Within MACE-MPA-0 (machine-learned potential), Ni6CuAgAl8 [Cmmm] is found to have a shear modulus (Hill average) of 51.62 GPa, a Young's modulus (Hill average) of 139.2 GPa, a highest zone-centre vibration of the computed cell of 349.9 cm⁻¹ and an energy of mixing from Ni3AgAl4 and Ni3CuAl4 in the Cmmm structure of 7.315 meV/atom.
A 2D sheet of cadmium chloride was studied in DFT (PBE), where its lattice constant a equals 3.911 Å and its height between the outermost atoms equals 2.877 Å.
Within TPSS, cadmium sulfide (10-10) [P6_3mc] (10.9 Å thick film) is found to have an ionization potential of 5.76 eV. When CdS (phase not stated) is measured, the ionisation energy is 7.26 eV (photothreshold).
Within DFT (PBEsol), orthorhombic dinickel silicide (100) (4.9 Å thick film) is found to have a density of states within about 0.2 eV of the Fermi level of 0.735 states/eV per atom.
Within MACE-MPA-0 (machine-learned potential), LaTeO [Cmce] is found to have a shear modulus (Hill average) of 22.41 GPa, a Young's modulus (Hill average) of 60.05 GPa, a highest zone-centre vibration of the computed cell of 407.2 cm⁻¹, a Poisson's ratio (Hill average) of 0.340, a longitudinal speed of sound in a polycrystal of 3.713 km/s and a transverse speed of sound in a polycrystal of 1.828 km/s.
A neutral Te vacancy (next to 3 W) in WTaTe4 [P-6m2] (24-atom cell, from the pure elements) was studied in rev-vdW-DF2, where its formation energy equals 3.19 eV.
Sn2Sb2Te5 [Cm] was studied in DFT (PBEsol), where its shortest distance between two atoms equals 2.934 Å.
Within DFT (PBE), a neutral Pd vacancy defect in Ir2Pd [I4/mmm] (Pd-rich limit, 27-atom supercell) is found to have a formation energy of 1.59 eV.